Simulation summary

- clean (110) surface of molybdenum in comparison with amorphous SiO2 bearing 4.1 OH per square nanometer, initial uptake of MoO2Cl2 after the inhibitor butylphosphonic acid (100 Pa; a layer with a one-molecule gap in each cell wherever it stays), precursor gas at 10 Pa: transition-state theory on rev-vdW-DF2//r2SCAN+rVV10 (no better than guessing on published processes) (remark: this method missed its lab check on sticking probabilities; first steps on ideal surfaces, not a film's selectivity; one patch of a glass that a learned potential made; the slab has a lower form; this approach missed its lab check on selectivity; uptake on SiO2 may be too high) log10 of the Mo(110)/SiO2 uptake rate ratio at 250 °C -13.1
- SiH3 on hydroxylated α-quartz SiO2(0001) with 9.7 geminal (Q2) silanols per nm², associative (non-dissociative) adsorption at 0.70 nm⁻²: r2SCAN+rVV10 (remark: this method missed its lab check) adsorption energy, defined as E(adsorbate/surface) − E(surface) − E(free adsorbate) -0.20 eV